First-principles data

At the PBE level, Pb substituting for Li in LiNaAg2O2 in C2/c (1 in 4) shows a substitutional energy of 2.62 eV. At the PET-OMat-S+D3(BJ) (machine-learned potential) level, C on the S site (CS) in Hf2SSeSi2 in P4mm (substitution level 1/4) shows a substitutional energy of 4.06 eV. At the MACE-MPA-0 (machine-learned potential) level, Cd on the In site (CdIn) in alpha′-Ag3In (substitution level 1/8) shows a substitutional energy of -0.04 eV. According to SevenNet-l3i5 (machine-learned potential), As substituting for Ge in CaGaGe in P63/mmc (1 in 12) has a substitutional energy of -0.43 eV. At the PET-MAD-S 1.6 (machine-learned potential) level, Se on the P site (SeP) in zinc-blende AlP (substitution level 1/27) shows a substitutional energy of -0.38 eV. At the r2SCAN level, Mn on the Cu site (MnCu) in CuGaO4Si in Cc (substitution level 1/6) shows a substitutional energy of -1.71 eV. At the PBEsol level, Mn on the Fe site (MnFe) (12-fold site) in AsFe2 in P4/nmm (substitution level 1/16) shows a substitutional energy of 0.07 eV. At the AM05 level, Ca on the Sr site (CaSr) in O6Sr2TiZr in I4/m (substitution level 1/6) (remark: doubtful: it includes the strain energy of another functional's geometry) shows a substitutional energy of 0.36 eV. At the PET-OMat-S+D3(BJ) (machine-learned potential) level, Mg substituting for In in InAl3O6 in R3 (1 in 4) shows a substitutional energy of -1.75 eV. At the r2SCAN level, O on the N site (ON) (next to 1 Al and 3 Ga) in AlGaN2 in P3m1 (substitution level 1/18) (remark: doubtful: it includes the strain energy of another functional's geometry) shows a substitutional energy of -0.16 eV. According to MACE-MPA-0+D3(BJ) (machine-learned potential), Al on the Sn site (AlSn) in GeN2Sn in Ima2 (substitution level 1/8) has a substitutional energy of -1.28 eV. At the MACE-MPA-0 (machine-learned potential) level, Ge on the As site (GeAs) in AsFe4P in P4mm (substitution level 1/4) (remark: not the ground state) shows a substitutional energy of 0.19 eV. At the PBEsol level, Sb on the Ge site (SbGe) in GeSi3 in Pmc21 (substitution level 1/8) shows a substitutional energy of 0.98 eV. According to LDA, Sb on the Te site (SbTe) in Hg3Te4Zn in P-43m (substitution level 1/16) (remark: doubtful: it includes the strain energy of another functional's geometry) has a substitutional energy of 0.90 eV. According to PBEsol, Cd on the In site (CdIn) in InPd in R-3m (substitution level 1/16) has a substitutional energy of 0.07 eV. According to LDA, Bi on the W site (BiW) (site 1 of 2) in MoNbS8W2 in P3m1 (substitution level 1/6) (remark: doubtful: it includes the strain energy of another functional's geometry) has a substitutional energy of 5.66 eV. According to rVV10, O on the N site (ON) (site 1 of 2) in BN in P-6m2 (substitution level 1/24) has a substitutional energy of 1.33 eV. At the LDA level, Hf substituting for Ta in Ta2NbN3 in R32 (1 in 8) shows a substitutional energy of -0.36 eV. According to PBE, Ag on the Pd site (AgPd) (site 1 of 2) in Al2Li3Pd3 in Pmm2 (substitution level 1/12) has a substitutional energy of 0.81 eV. According to r2SCAN, Nb on the Mo site (NbMo) in C3Mo2W in P-6m2 (substitution level 1/8) has a substitutional energy of -0.16 eV. At the PBE level, Co on the Fe site (CoFe) (site 1 of 2) in BiFe2LaO6 in R3 (substitution level 1/6) shows a substitutional energy of 1.21 eV. According to PBE, In on the Ti site (InTi) in N4ScTi3 in Pm-3m (substitution level 1/12) has a substitutional energy of 5.42 eV. At the PET-OMat-S (machine-learned potential) level, Zn on the Ga site (ZnGa) in Ga4Mn in R-3m (substitution level 1/24) shows a substitutional energy of -0.03 eV. According to LDA, Pd on the Ni site (PdNi) in CuNiTi in I4mm (substitution level 1/9) has a substitutional energy of -0.18 eV. At the revPBE level, Cd on the Ga site (CdGa) (next to 1 As and 3 P) in AsGa3PSb in P3m1 (substitution level 1/12) (remark: doubtful: it includes the strain energy of another functional's geometry) shows a substitutional energy of 0.50 eV. At the PBEsol level, O on the C site (OC) (next to 6 Zr) in Al2C2TaZr3 in P3m1 (substitution level 1/8) shows a substitutional energy of -3.92 eV. According to MACE-MPA-0 (machine-learned potential), S on the N site (SN) (site 1 of 3) in CHf3N2 in P2/m (substitution level 1/8) has a substitutional energy of 2.36 eV. At the r2SCAN+D3(BJ) level, P on the S site (P_{S}) in 1T-S2V (substitution level 1/18) shows a substitutional energy of 1.46 eV. According to r2SCAN+D3(BJ), Sb on the S site (SbS) in PdPtSTe in R3m (substitution level 1/7) has a substitutional energy of -0.12 eV. At the LDA level, P substituting for Si (site 2 of 3) in Sn3Ge4Si3 in Cm (1 in 9) (remark: doubtful: it includes the strain energy of another functional's geometry) shows a substitutional energy of -0.04 eV. At the optB88-vdW level, Ti on the Lu site (TiLu) in fluorite-type H2Lu in Fm-3m (substitution level 1/8) (remark: doubtful: it includes the strain energy of another functional's geometry) shows a substitutional energy of 1.10 eV. At the PBEsol level, C substituting for N (next to 1 Ge and 2 Si) in GeSi5N8 in I-4 (1 in 16) (remark: doubtful: it includes the strain energy of another functional's geometry) shows a substitutional energy of 3.23 eV.